DFT results

We ran r²SCAN on orthorhombic ordered In0.5Al0.5Sb0.5As1.5 in #44 and found that its mean atomic volume is 28.4 A^3/atom.

When Mo2Ru5Co in Amm2 is calculated with GGA-PBE, the mean atomic volume is 13.8 A^3/atom.